Crystal	Symmetry	Case	Method	Result
MnVO4	Pmn21	+6.75% shear strain between [100] and [001]	HSE	largest atomic spin magnetic moment 2.674 μB
orthorhombic MoSi8Ti2Zr	C222, No. 21	-	GGA-PBE	lattice constant a 8.367 Å; b-axis length 8.666 Å; unit cell dimension c 4.839 Å; ρ 4.805 g/cm^3; mean nearest-neighbor separation 2.550 Å